DFT results

According to r2SCAN+rVV10 with HSE06 band edges, CaNb2O6(100) covered by Ir(110) (remark: this method failed a lab check: a barrier's change between two metals on one substrate) has an electron barrier height of 1.44 eV and a hole barrier height of 3.85 eV.

According to r2SCAN+rVV10, the Bi2MgO6(110)/ZnSe(110) interface has a work of separation (WoS) of 1.14 J/m², a shortest distance across the interface of 1.79 Å and an interface dipole barrier of 1.42 eV.